{"compound": "SnSi3C2Ge2", "space_group": "Amm2", "method": "PBEsol", "lattice constant a [Å]": 3.797, "unit-cell edge length b [Å]": 6.357, "lattice parameter c [Å]": 10.80, "density [g/cc]": 4.743, "average nearest-neighbour interatomic distance [Å]": 2.068, "shortest Si–neighbor distance in the first coordination shell [Å]": 1.884}